Crystal & System & Method & Remark & Lower principal strain of the bottom electrode to fit the film (positive if tensile) [%] & Higher principal strain of the bottom electrode to fit the film (positive if tensile) [%] & Lower principal strain of the top electrode to fit the film (positive if tensile) [%] & Higher principal strain of the top electrode to fit the film (positive if tensile) [%] \\
\hline
shorted capacitor of wurtzite Al0.67Sc0.33N (0001) on Pt(111) and under Nb-ended NbN(111) & 8 cation planes thick, ordered alloy with zigzag chains of the rarer cation, fcc Pt and rock-salt NbN strained to fit the film, abrupt single-domain model & r²SCAN+rVV10 & not checked against measurements & 1.3 & 1.8 & 4.5 & 5.0 \\